Computed values

ordered Sn0.75Si0.25O2 in R-3, no. 148 ((0001) plane strained biaxially by +2.4%) was studied in revPBE, where its electron effective mass equals 0.16 electron masses.

Within DFT-PBE, B3 AlP (+1.2% [110] uniaxial strain) (remark: doubtful: the result may have an error that comes from the set-up or the analysis) is found to have an electron effective mass of 0.34 electron masses.

Within DFT-r2SCAN, Y2Sc2InN5 in C2/m, no. 12 is found to have an electron effective mass of 0.37 electron masses.

ordered Cd0.8Hg0.2Te in Imm2, no. 44 was studied in DFT-PBE (remark: doubtful: the gap is so narrow that the bands may be inverted), where its electron effective mass equals 0.03 electron masses.

Within DFT-PBEsol, La2Ti2O7 in Cmc21, no. 36 (uniaxial [010] strain of -3.6%, laterally clamped) is found to have an electron effective mass of 1.27 electron masses.

Within r2SCAN+rVV10, ordered W0.5Mo0.5O2 in Cm, no. 8 (remark: doubtful) is found to have an electron effective mass of 0.64 electron masses.

Within DFT-PBE, ordered Hf0.75Zr0.25O2 in P-43m, no. 215 is found to have an electron effective mass of 1.04 electron masses.

Within DFT-PBE, SnSi7C8 in Cm (-4.5% uniaxial strain along [001]) is found to have an electron effective mass of 0.37 electron masses.

Mg2PBr in P-6m2 (+3% shear strain between [1-100] and [11-20]) was studied in DFT-PBE, where its electron effective mass equals 0.30 electron masses.

Within DFT-PBEsol, Cu2CdSiSe4 in I-4, no. 82 ((001) plane strained biaxially by -1.2%) is found to have an electron effective mass of 0.06 electron masses.

ordered Hf0.5Zr0.25Ti0.25O2 in C222, no. 21 was studied in DFT-PBEsol, where its electron effective mass equals 0.86 electron masses.

TiSi3C4 in P3m1 was studied in DFT (LDA), where its electron effective mass equals 0.42 electron masses.

ordered Mg0.5Zn0.5GeO3 in R3, no. 146 (-1.2% [11-20] uniaxial strain) was studied in mBJ, where its electron effective mass equals 0.38 electron masses.

ordered Cd0.5Zn0.5SnO3 in R3, no. 146 was studied in GLLB-SC, where its electron effective mass equals 0.23 electron masses.

ordered SrHf0.5Ti0.5O3 in Amm2, no. 38 was studied in DFT-PBEsol, where its electron effective mass equals 2.26 electron masses.

CrAsO4 in Cmcm, no. 63 was studied in SCAN (remark: not the ground state), where its electron effective mass equals 0.76 electron masses.

ordered Al2S1.5Se1.5 in P2/m, no. 10 (-1.5% [100] uniaxial strain) was studied in PBE+D3(BJ), where its electron effective mass equals 0.30 electron masses.

Within DFT-PBEsol, Bi2O2S in I4/mmm, no. 139 is found to have an electron effective mass of 0.18 electron masses.

Within DFT (LDA), ordered Zn0.5Mg0.5BrI in Pmm2, no. 25 is found to have an electron effective mass of 0.26 electron masses.

Within DFT (LDA), MoSSe in P3m1, no. 156 (+1.5% biaxial strain parallel to (0001), zero out-of-plane strain) is found to have an electron effective mass of 0.59 electron masses.

Within DFT-PBEsol, an isolated sheet of MoS3 (remark: doubtful) is found to have an electron effective mass of 1.03 electron masses.

Rb2KFeF6 in Fm-3m was studied in DFT-PBE (remark: doubtful), where its electron effective mass equals 9.03 electron masses.

Within GLLB-SC, SnGeN2 in Ima2 (-2.25% biaxial strain in the (001) plane, other dimensions held) is found to have an electron effective mass of 0.28 electron masses.

CaSrSn2O6 in P4/mmm was studied in DFT (LDA), where its electron effective mass equals 0.23 electron masses.